Task: estimate the HSE06 result for In substituting for Zn in MgZnRhO4 (space group Imma) (1 in 4).
Answer: near-Fermi-level density of states (DOS, window half-width ≈ 0.4 eV) 0.062 states/eV per atom, spin polarization near the Fermi level -99.78 %, net μ_spin per cell 3 μ_B and maximum atom-resolved spin moment 0.596 μ_B

Q: What does HISS give for the (001) surface of Y2Te3 (space group Fddd) (19.3 Å film)?
A: The electron affinity is 3.87 eV.